Computed values

PbPdBr6 (space group C2/c, no. 15)
functional: DFT-HSE06
theoretical band gap Eg: 1.69 eV

Rb2BeH4 (space group Pnma, no. 62)
functional: DFT-HSE06
theoretical band gap Eg: 5.78 eV

Sr2ZrO4 (space group Pbam, no. 55)
functional: DFT-HSE06
theoretical band gap Eg: 5.11 eV

TlNpSe2F (space group P21/m)
functional: DFT-HSE06
theoretical band gap Eg: 1.93 eV